DFT results

tetragonal Mn₂Au(001)/tetragonal TiAlN₂(001) [rock salt (100)] / r2SCAN+rVV10 / work of separation: 2.35 J/m2 / shortest interatomic distance across the interface: 2.04 Å / Φ(film) − Φ(substrate): 2.29 eV
orthorhombic Ag₃PS₄(010)/rhombohedral Sb₂Te₃(0001) / r2SCAN+rVV10 / work of separation: 0.294 J/m2 / shortest interatomic distance across the interface: 2.95 Å / interface dipole: 0.464 eV
tetragonal Sr₂ZnN₂(001)/hexagonal MoS₂(0001) heterojunction / r2SCAN+rVV10 with HSE06 band edges / barrier height for holes going from the film to the substrate: 0.691 eV / barrier height for electrons going from the substrate to the film: 0.866 eV
In0.125Ga0.875As/AlAs0.125P0.875 on GaAs(001) / HSE06 + spin-orbit coupling / barrier height for electrons going from the first layer to the second layer: -0.130 eV / barrier height for holes going from the first layer to the second layer: 0.905 eV / calculated band gap of the first layer: 1.09 eV / calculated band gap of the second layer: 1.86 eV
polar orthorhombic hafnia-structured HfO₂(210)/Sn(100) interface / r2SCAN+rVV10 with HSE06 band edges / Φ_Bn: 2.45 eV
Fm-3m Cu(111) on Pnma SrIn2O4(100) / r2SCAN+rVV10 (remark: this method failed a lab check: work of separation) / work of separation: 1.92 J/m2
C2/m HgCdO2(11-1) on P21/c SrNb2O6(011) / r2SCAN+rVV10 with HSE06 band edges / barrier height for holes going from the film to the substrate: 0.488 eV / barrier height for electrons going from the substrate to the film: -2.17 eV
tetragonal LaSF(101)/cubic SrZrO₃(100) heterojunction, coincidence cell 3 / r2SCAN+rVV10 with HSE06 band edges / barrier height for holes going from the film to the substrate: 1.10 eV / barrier height for electrons going from the substrate to the film: -1.40 eV
a-Al₂O₃–CoMn interface / r2SCAN with HSE06 band edges (remark: a learned potential made the glass; doubtful) / Φ_Bp: 3.85 eV
tetragonal Ta₂B(001)/orthorhombic LaYO₃(100) / r2SCAN+rVV10 (remark: this method failed a lab check: work of separation) / work of separation: 2.04 J/m2
Pm-3m YPd3(100) on P4/mbm Nb3B2(100) / r2SCAN+rVV10 / work of separation: 4.36 J/m2 / shortest interatomic distance across the interface: 2.14 Å / Φ(film) − Φ(substrate): 1.34 eV
GaSbO₄ (I4₁md, tetragonal) / r2SCAN meta-GGA / energy liberated by reaction with solid Al: 5.30 eV per Al atom / first-stage gravimetric Al uptake capacity: 7.0 %